Calculated properties

Compound; Symmetry; System; Theory; Remark; Result
Al2Cu; No. 140; randomly distributed Al vacancies, Al-site fraction 4%, overall site fraction 2.9/100; PBEsol; -; "shortest Cu–Cu distance 2.36 Å; minimum interatomic distance r_min for Cu-Al pairs 2.48 Å; shortest Al–Al distance 2.65 Å"
gaseous SeCl(NCO); -; name: chloro(isocyanato)selenium; ωB97M-V without VV10//ωB97X-D3(BJ); not checked against measurements; rotationally averaged electronic polarisability in the static limit 9.31 Å^3
cyclo[CH(O)CHCH2CH2CHCH]_ad + O_ad → cyclo[CH(O)CHCH2CHCHCH]_ad + OH_ad on the (211) surface of Ir; -; -; RPBE//rev-vdW-DF2; -; barrier height from the separately adsorbed reactants 1.71 eV
the first transition state in the aqueous cleavage of the Al-O bond of [Al(OH)3-OSi(OH)3]⁻ (a cluster model of a silicate of Al) by HF; -; "3 further explicit waters, etchant at 1 mol/L, a path on which the metal first binds the new group; at this point: Al-F forms"; B3LYP-D4/C-PCM; -; "Al-O bond distance (bond to the leaving group) 1.753 Å; imaginary frequency magnitude 154 1/cm; Al···F distance for the bond being formed 2.438 Å; ∠(forming bond, bond to LG) 84 degrees"